DFT results

Task: estimate the HSE06 result for trigonal Cs₃U₂NpS₉ (space group P3̄m1).
Answer: calculated band-gap energy 1.15 eV

Task: estimate the HSE06 result for Y4ZnSe2S (space group P2/m).
Answer: calculated band-gap energy 0.00 eV

Task: estimate the HSE06 result for tetragonal NaTl₂MnCl₆ (space group I4/m).
Answer: calculated band-gap energy 1.62 eV

Task: estimate the r2SCAN+rVV10 result for C42H24N4 (space group P-1).
Answer: calculated band-gap energy 0.59 eV

Q: What does HSE06 give for tetragonal ordered Rb₁.₅K₀.₅Te (space group P4̄m2)?
A: The calculated band-gap energy is 2.72 eV.

Task: estimate the HSE06 result for monoclinic Y₆CSe₅ (space group C2/m).
Answer: calculated band-gap energy 0.00 eV

Task: estimate the HSE06 result for Cs2KTl3Cl6 (space group C2/m).
Answer: calculated band-gap energy 4.49 eV

Q: What does HSE06 give for triclinic C₁₂H₁₈N₈O₂ (space group P1̄)?
A: The calculated band-gap energy is 5.06 eV.

Q: What does r²SCAN give for Sc3ZnC4 (space group Immm)?
A: The calculated band-gap energy is 0.00 eV.

Task: estimate the HSE06 result for orthorhombic Y₂CrN₃ (space group Immm).
Answer: calculated band-gap energy 0.00 eV

Q: What does HSE06 give for rhombohedral CsTlSc₂Br₈ (space group R3̄)?
A: The calculated band-gap energy is 4.67 eV.

Task: estimate the HSE06 result for CaCuGe2O6 (space group C2/c).
Answer: calculated band-gap energy 3.45 eV